* 2H-molybdenum disulfide (space group P63/mmc), Co(i) defect: DD-RSH-CAM (remark: a lower state may be missing; less sure for a partly filled d or f shell; this method missed its lab check) transition level ε(2+/1+) measured from the VBM 0.65 eV, transition level ε(2+/1+) measured down from the CBM 0.81 eV
* bond scission of adsorbed CHCC that gives CH* and C2* on the Si-terminated (10-12) surface of NbSi2: rev-vdW-DF2 breaking C–C bond length in the transition state 2.00 Å, imaginary frequency of the transition state (magnitude, rigid slab) 437 1/cm, q_ads(TS), net Bader charge -3.18 e, ZPE correction to the forward barrier -0.07 eV
* interstitial H in amorphous In-Ga oxide (In:Ga = 1:1), mean over samples: HISS (remark: a learned potential made the glass; not checked against measurements) E_c − E(+1/-1) between the ground-state sites of the two charge states (q = -1: hydride only) -0.70 eV
* neutral Ge atom interacting with a neutral Ag atom in vacuum, lowest-energy electronic solution found, classical scattering integral over the repulsive part of the pair potential, Ge impact on Ag at rest, energy as E_lab: scalar-relativistic r2SCAN (remark: not checked against measurements) stopping cross section due to elastic nuclear collisions at 167 eV 354 eV Å², stopping cross section due to elastic nuclear collisions at 502 eV 692 eV Å², stopping cross section due to elastic nuclear collisions at 1673 eV 1260 eV Å², stopping cross section due to elastic nuclear collisions at 5020 eV 2000 eV Å²
* alpha-gallium oxide (space group R-3c), P(Ga) defect, q = +2, defect density 1×10²⁰ cm⁻³, RTA at 300 K, without phonon-carrier scattering: r2SCAN + T-matrix and Boltzmann transport (remark: this method missed its lab check on dopants that give free carriers; the defect's scattering is probably a little low) 50% accumulation frequency of the lattice thermal conductivity 2.5 THz, phonon MFP at 50% thermal conductivity accumulation 70 nm
* gas-phase reaction SiH2Br2 + HF → SiHFBr2 + H2: r2SCAN-D4//PBE0-D3(BJ) (remark: not checked against measurements; the barrier from the reactants' complex may be much higher) ΔH‡ (298 K), one step, relative to separated reactants 107.2 kJ mol⁻¹
* RuHCl(CO)3···AlH2Cl product complex formed by gas-phase ligand exchange between RuCl2(CO)3 and AlH3, in the singlet electronic state: ωB97X-D3(BJ) bond order (Mayer) of the additional Cl···Al bonding interaction between the reactants 0.74, sum of Hirshfeld charges on the atoms of the first reactant -0.02 e
* amorphous indium gallium zinc oxide with an atomic ratio of In:Ga:Zn = 4:2:3, Ga atom (bonded to 4 O; 2.54 Å from the defect) at interstitial H (charge -1; as H on metal; nearest metals In at 1.8 Å, In at 2.1 Å, Zn at 2.5 Å, Ga at 2.5 Å and Zn at 3.2 Å): HSE06 on r2SCAN geometries (remark: such values missed their lab check; a learned potential made the glass; usually not the lowest form at this charge) ⁷¹Ga quadrupolar coupling constant C_Q 24.8 MHz